## C11H11N3O in P-1
r2SCAN+rVV10 results
2p-projected electron count per C site in the occupied bands: 2.8
C 2p-band center vs. VBM (occupied states): -4.38 eV
1s-projected electron count per H site in the occupied bands: 0.6
H 1s-band center vs. VBM (occupied states): -5.71 eV
2p-projected electron count per O site in the occupied bands: 4.7
O 2p-band center vs. VBM (occupied states): -2.32 eV

## tetragonal barium platinum zinc germanide (Ba2PtZn3Ge4) in #115
r²SCAN results
5p-projected electron count per Ba site in the occupied bands: 6.0
occupied Ba 5p band center relative to the Fermi level: -13.33 eV
5d-projected electron count per Pt site in the occupied bands: 9.1
occupied Pt 5d band center relative to the Fermi level: -3.18 eV
3d-projected electron count per Zn site in the occupied bands: 10
occupied Zn 3d band center relative to the Fermi level: -7.49 eV

## ThFe5P3 in Pnma
r²SCAN results
6d-projected electron count per Th site in the occupied bands: 3.2
occupied Th 6d band center relative to the Fermi level: -3.65 eV
5f-projected electron count per Th site in the occupied bands: 0.7
occupied Th 5f band center relative to the Fermi level: -2.07 eV
3d-projected electron count per Fe site in the occupied bands: 6.8
occupied Fe 3d band center relative to the Fermi level: -2.79 eV

## orthorhombic Ti3Cu3Ga2 intermetallic in #47
r²SCAN results
3d-projected electron count per Ti site in the occupied bands: 3.0
occupied Ti 3d band center relative to the Fermi level: -1.74 eV
3d-projected electron count per Cu site in the occupied bands: 9.7
occupied Cu 3d band center relative to the Fermi level: -3.28 eV
4s-projected electron count per Ga site in the occupied bands: 1.3
occupied Ga 4s band center relative to the Fermi level: -6.87 eV

## cubic sodium platinum hydride (Na2PtH6) in #225
r²SCAN results
5d-projected electron count per Pt site in the occupied bands: 8.8
Pt 5d-band center vs. VBM (occupied states): -2.24 eV
1s-projected electron count per H site in the occupied bands: 1.3
H 1s-band center vs. VBM (occupied states): -1.86 eV

## orthorhombic calcium lanthanum ruthenium boride (CaLaRu6B4) in #47
r²SCAN results
5d-projected electron count per La site in the occupied bands: 2.1
occupied La 5d band center relative to the Fermi level: -2.62 eV
4f-projected electron count per La site in the occupied bands: 0.3
occupied La 4f band center relative to the Fermi level: -1.43 eV
4d-projected electron count per Ru site in the occupied bands: 7.3
occupied Ru 4d band center relative to the Fermi level: -2.42 eV

## tetragonal VMnAl intermetallic in #107
r²SCAN results
3d-projected electron count per V site in the occupied bands: 4.0
occupied V 3d band center relative to the Fermi level: -1.73 eV
3d-projected electron count per Mn site in the occupied bands: 5.8
occupied Mn 3d band center relative to the Fermi level: -2.53 eV
3p-projected electron count per Al site in the occupied bands: 2.6
occupied Al 3p band center relative to the Fermi level: -3.27 eV

## monoclinic Ag4OF2 in #12
r²SCAN results
4d-projected electron count per Ag site in the occupied bands: 9.8
occupied Ag 4d band center relative to the Fermi level: -2.94 eV
2p-projected electron count per O site in the occupied bands: 5.0
occupied O 2p band center relative to the Fermi level: -3.39 eV
2p-projected electron count per F site in the occupied bands: 5.7
occupied F 2p band center relative to the Fermi level: -4.38 eV

## orthorhombic terbium iridium germanide (Tb3Ir2Ge3) in #63
r²SCAN results
4p-projected electron count per Ge site in the occupied bands: 2.9
occupied Ge 4p band center relative to the Fermi level: -3.13 eV

## Na2H4TeO6 in C2/c
r2SCAN+rVV10 results
2p-projected electron count per O site in the occupied bands: 5.1
O 2p-band center vs. VBM (occupied states): -2.33 eV

## YPdGe2 in Cmcm
r²SCAN results
4d-projected electron count per Y site in the occupied bands: 2.0
occupied Y 4d band center relative to the Fermi level: -2.60 eV
4d-projected electron count per Pd site in the occupied bands: 9.2
occupied Pd 4d band center relative to the Fermi level: -3.95 eV
4s-projected electron count per Ge site in the occupied bands: 1.4
occupied Ge 4s band center relative to the Fermi level: -9.00 eV

## monoclinic potassium bismuth plutonium selenide (K2BiPuSe4) in #10
r2SCAN+rVV10 results
3p-projected electron count per K site in the occupied bands: 6.0
K 3p-band center vs. VBM (occupied states): -14.03 eV
6s-projected electron count per Bi site in the occupied bands: 2.0
Bi 6s-band center vs. VBM (occupied states): -10.49 eV
6p-projected electron count per Bi site in the occupied bands: 2.2
6d-projected electron count per Pu site in the occupied bands: 2.0